400 nm layer of Ga₁₆In₂₀N₃₆ (doping concentration 1E18/cm³) with mercury impurities | VASP (PBE+U) | level above the valence edge: 0.6714 eV | log10 of the SRH lifetime: -9.27 s | open-circuit voltage: 1.05 V